TaCu$_2$Al (space group P4/mmm)
functional: r2SCAN+rVV10
calculated band gap: 0.00 eV